Computed values

Zn3Al2S6 [R3, No. 146] was studied in DFT (r2SCAN) (remark: signs depend on the cell's orientation), where its lattice contribution to the linear electro-optic coefficient r33 equals -0.26 pm/V, its lattice contribution to the linear electro-optic coefficient r51 equals 0.29 pm/V, its lattice contribution to the linear electro-optic coefficient r13 equals 0.13 pm/V, its lattice contribution to the linear electro-optic coefficient r11 equals 0.34 pm/V, its lattice contribution to the linear electro-optic coefficient r41 equals 0.11 pm/V and its lattice contribution to the linear electro-optic coefficient r22 equals -0.05 pm/V. Within PBEsol on HSE06 bands + spin-orbit coupling, holes in zinc-blende MgSe [F-43m] is found to have a DOS effective mass including valley degeneracy at 300 K of 2.1 m_e, an effective density of states (300 K) of 7.9 ×10¹⁹ per cm³, a S (model, 1e18 cm⁻³, 300 K) of 540 μV K⁻¹, a calculated maximum power factor S²σ at T = 300 K of 5.8 μW/(cm K²), an optical permittivity ε_opt of 4.20 and a static dielectric constant of 6.7.